tetragonal ZrCoGe [P4/nmm] was studied in r2SCAN meta-GGA, where its reflectance (450 nm) equals 43 %, its reflectance (550 nm) equals 45 %, its reflectance (633 nm) equals 50 % and its reflectance (650 nm) equals 51 %.

Within r2SCAN meta-GGA, orthorhombic Ca₆Au₅P [Immm] is found to have a reflectance (450 nm) of 44 %, a reflectance (550 nm) of 52 %, a reflectance (633 nm) of 55 % and a reflectance (650 nm) of 56 %.

Within r2SCAN meta-GGA, Ti3Ni2Au3 [P-62m] is found to have a reflectance (450 nm) of 53 %, a reflectance (550 nm) of 56 %, a reflectance (633 nm) of 56 % and a reflectance (650 nm) of 55 %.

tetragonal LaRuPtGe₂ [P4/nmm] was studied in r2SCAN meta-GGA, where its reflectance (450 nm) equals 46 %, its reflectance (550 nm) equals 49 %, its reflectance (633 nm) equals 53 % and its reflectance (650 nm) equals 52 %.

Y6Pt5Ag [Immm] was studied in r2SCAN meta-GGA, where its reflectance (450 nm) equals 31 %, its reflectance (550 nm) equals 43 %, its reflectance (633 nm) equals 52 % and its reflectance (650 nm) equals 54 %.

Ti4Ru3Zn [Pmmm] was studied in r2SCAN meta-GGA, where its reflectance (450 nm) equals 57 %, its reflectance (550 nm) equals 55 %, its reflectance (633 nm) equals 57 % and its reflectance (650 nm) equals 57 %.

Within r2SCAN meta-GGA, tetragonal Ag₅SF₄ [I4/m] is found to have a reflectance (450 nm) of 13 %, a reflectance (550 nm) of 13 %, a reflectance (633 nm) of 11 % and a reflectance (650 nm) of 11 %.

orthorhombic YSc₄O [Cmcm] was studied in r2SCAN meta-GGA, where its reflectance (450 nm) equals 49 %, its reflectance (550 nm) equals 50 %, its reflectance (633 nm) equals 53 % and its reflectance (650 nm) equals 53 %.

tetragonal Sc₂PtGa₂ [P4/mbm] was studied in r2SCAN meta-GGA, where its reflectance (450 nm) equals 48 %, its reflectance (550 nm) equals 45 %, its reflectance (633 nm) equals 44 % and its reflectance (650 nm) equals 45 %.

Within r2SCAN meta-GGA, tetragonal Hf₂NiCu₃ [P4mm] is found to have a reflectance (450 nm) of 49 %, a reflectance (550 nm) of 49 %, a reflectance (633 nm) of 47 % and a reflectance (650 nm) of 47 %.

Within r2SCAN meta-GGA, rhombohedral Zr₆Ti₁₂O [R3̄m] is found to have a reflectance (450 nm) of 57 %, a reflectance (550 nm) of 60 %, a reflectance (633 nm) of 61 % and a reflectance (650 nm) of 60 %.

hexagonal YPt₂Cu₃ [P6/mmm] was studied in r2SCAN meta-GGA, where its reflectance (450 nm) equals 51 %, its reflectance (550 nm) equals 59 %, its reflectance (633 nm) equals 61 % and its reflectance (650 nm) equals 61 %.

La3YAg2 [Pmc21] was studied in r2SCAN meta-GGA, where its reflectance (450 nm) equals 53 %, its reflectance (550 nm) equals 62 %, its reflectance (633 nm) equals 62 % and its reflectance (650 nm) equals 62 %.

Within r2SCAN meta-GGA, orthorhombic TaNb₁₂Au₃ [Pmmm] is found to have a reflectance (450 nm) of 62 %, a reflectance (550 nm) of 64 %, a reflectance (633 nm) of 66 % and a reflectance (650 nm) of 66 %.

Within r2SCAN meta-GGA, tetragonal ZrNi₄Ge₂ [P4₂/mnm] is found to have a reflectance (450 nm) of 46 %, a reflectance (550 nm) of 51 %, a reflectance (633 nm) of 58 % and a reflectance (650 nm) of 59 %.

hexagonal LiAuAl [P6₃/mmc] was studied in r2SCAN meta-GGA, where its reflectance (450 nm) equals 63 %, its reflectance (550 nm) equals 77 %, its reflectance (633 nm) equals 79 % and its reflectance (650 nm) equals 80 %.